1. Lu6WO12 (R-3): DFT-r2SCAN mean static relative permittivity ε_s 24.4, average polar optical phonon energy ħω_po 65 meV, average phonon energy 41 meV
2. cubic ZnIn2S4: DFT-r2SCAN mean static relative permittivity ε_s 13.1, average polar optical phonon energy ħω_po 39 meV, average phonon energy 24 meV